Computed values

Task: estimate the optB88-vdW result for substitutional rhenium on the palladium site (RePd) in cubic palladium diselenide (site fraction 1/8) (remark: doubtful: it includes the strain energy of another functional's geometry).
Answer: ΔE_sub 0.3 eV

Task: estimate the PBEsol+D3(BJ) result for substitutional tellurium on the arsenic site (TeAs) (next to 4 In) in In5Ga2P5As2 (Imm2, No. 44) (site fraction 1/4) (remark: doubtful: it includes the strain energy of another functional's geometry).
Answer: ΔE_sub 0.9 eV

Q: What does SCAN give for substitutional arsenic on the oxygen site (AsO) (site 2 of 3) in BaSn2O3 (Pca21, No. 29) (site fraction 1/12) (remark: doubtful: it includes the strain energy of another functional's geometry)?
A: The ΔE_sub is 4.5 eV.

Task: estimate the DFT (PBEsol) result for substitutional aluminum on the scandium site (AlSc) (site 2 of 3) in Sc5SeS5 (P-1, No. 2) (site fraction 1/15).
Answer: ΔE_sub 3.1 eV

Q: What does DFT (PBEsol) give for substitutional calcium on the lanthanum site (CaLa) in MgLaPd2Ga (I-4m2, No. 119) (site fraction 1/5)?
A: The ΔE_sub is 0.3 eV.

Q: What does MACE-MPA-0+D3(BJ) (machine-learned potential) give for substitutional sulfur on the tellurium site (STe) in SbTeBr (P3m1, No. 156) (site fraction 1/9)?
A: The ΔE_sub is -0.3 eV.

Task: estimate the MACE-MPA-0 (machine-learned potential) result for Li substituting for Pt in orthorhombic PtSi (Pnma) (1 in 16).
Answer: ΔE_sub 1.0 eV

Q: What does r2SCAN meta-GGA give for substitutional nickel on the iridium site (NiIr) in Mg3TaIr4 (P4/mmm, No. 123) (site fraction 1/16) (remark: doubtful: it includes the strain energy of another functional's geometry)?
A: The ΔE_sub is 0.9 eV.

Q: What does r2SCAN meta-GGA give for substitutional antimony on the selenium site (SbSe) (next to 2 Cd and 2 Hg) in Cd2HgSe2Te (Cm, No. 8) (site fraction 1/12)?
A: The ΔE_sub is 1.8 eV.

Task: estimate the HSE06 hybrid DFT result for substitutional antimony on the bismuth site (SbBi) in Sc4BiAs2 (P21/m, No. 11) (site fraction 1/4).
Answer: ΔE_sub -0.5 eV

Q: What does MS1 give for Ga substituting for Sn in BaIn2Ir4Sn4 (I-42m) (1 in 12) (remark: doubtful: it includes the strain energy of another functional's geometry)?
A: The ΔE_sub is 0.4 eV.

Task: estimate the SOGGA result for substitutional tin on the aluminum site (SnAl) in SrGa2Al (Pnma, No. 62) (site fraction 1/8) (remark: doubtful: it includes the strain energy of another functional's geometry).
Answer: ΔE_sub -0.2 eV

Task: estimate the HSE06+D3(BJ) result for substitutional arsenic on the selenium site (AsSe) (next to 3 Bi) in Ba2Bi2Se5 (P-3m1, No. 164) (site fraction 1/20).
Answer: ΔE_sub 1.8 eV

Task: estimate the PET-OMat-S (machine-learned potential) result for substitutional scandium on the yttrium site (ScY) in YZr4Ru5 (P4/mmm, No. 123) (site fraction 1/4).
Answer: ΔE_sub -0.5 eV

Q: What does DFT (PBEsol) give for substitutional vanadium on the silicon site (site 2 of 3) in TaSi3C4 (P3m1, No. 156) (site fraction 1/12)?
A: The ΔE_sub is 1.3 eV.

Q: What does DFT (PBEsol) give for Cu substituting for Mn in ScMnPd6 (P4/mmm) (1 in 4)?
A: The ΔE_sub is 0.6 eV.

Task: estimate the r2SCAN+SOC result for substitutional antimony on the cadmium site (SbCd) in CdZnO2 (Cmmm, No. 65) (site fraction 1/8).
Answer: ΔE_sub 0.8 eV

Task: estimate the r2SCAN+D3(BJ) result for substitutional selenium on the phosphorus site (SeP) in Zr5P2S4 (R-3m, No. 166) (site fraction 1/6).
Answer: ΔE_sub 0.4 eV

Task: estimate the PET-MAD-S 1.6 (machine-learned potential) result for substitutional palladium on the tin site (PdSn) in pyrite-type tin dioxide (Pa-3, No. 205) (site fraction 1/8).
Answer: ΔE_sub 4.4 eV

Task: estimate the DFT (PBEsol) result for substitutional boron on the phosphorus site (BP) in SrScP (P4/nmm, No. 129) (site fraction 1/8).
Answer: ΔE_sub 3.1 eV

Q: What does r2SCAN meta-GGA give for substitutional arsenic on the antimony site (AsSb) in Hf3Ti7Ga3Sb3 (P-62m, No. 189) (site fraction 1/6)?
A: The ΔE_sub is -1.1 eV.

Q: What does r2SCAN meta-GGA give for substitutional phosphorus on the sulfur site (PS) (3-fold site) in LaCr6S8 (R-3, No. 148) (site fraction 1/16)?
A: The ΔE_sub is 1.8 eV.

Q: What does rMS-RPBEl give for P substituting for Se in MgCdSe2 (P-4m2) (1 in 16) (remark: doubtful: it includes the strain energy of another functional's geometry)?
A: The ΔE_sub is 2.6 eV.

Q: What does rVV10 give for P substituting for S (site 1 of 7) in Ta2Sn2S7Se (P3m1) (1 in 28)?
A: The ΔE_sub is 1.8 eV.

Q: What does HSE06 hybrid DFT give for substitutional selenium on the phosphorus site (SeP) in CsNaCuP (P21/m, No. 11) (site fraction 1/8) (remark: doubtful)?
A: The ΔE_sub is -0.3 eV.

Q: What does DFT (PBEsol) give for substitutional cesium on the potassium site (CsK) (next to 3 As, 6 K and 1 P) in K4ZnAsP (R3m, No. 160) (site fraction 1/16)?
A: The ΔE_sub is 0.1 eV.

Task: estimate the PET-OMat-S+D3(BJ) (machine-learned potential) result for Au substituting for Zn (site 2 of 2) in ScZn2BiO6 (R3) (1 in 8).
Answer: ΔE_sub 4.5 eV

Task: estimate the r2SCAN+SOC result for substitutional sodium on the hafnium site (NaHf) in HfNb2C2 (C2/m, No. 12) (site fraction 1/7) (remark: doubtful: it includes the strain energy of another functional's geometry).
Answer: ΔE_sub 4.4 eV

Q: What does BEEF-vdW give for substitutional bromine on the selenium site (BrSe) in Sc5Se4 (I4/m, No. 87) (site fraction 1/12) (remark: doubtful: it includes the strain energy of another functional's geometry)?
A: The ΔE_sub is 1.3 eV.

Task: estimate the MACE-MPA-0 (machine-learned potential) result for substitutional sulfur on the oxygen site (SO) (site 1 of 4) in zinc silicate-V (Imma, No. 74) (site fraction 1/16).
Answer: ΔE_sub 4.4 eV

Task: estimate the DFT (PBEsol) result for Co substituting for Cu in AuCu3 (P63/mmc) (1 in 18).
Answer: ΔE_sub 0.8 eV

Q: What does PET-MAD-S 1.6 (machine-learned potential) give for Ca substituting for Y (14-fold site) in Y5Pd4In (P4/mmm) (1 in 20)?
A: The ΔE_sub is 0.3 eV.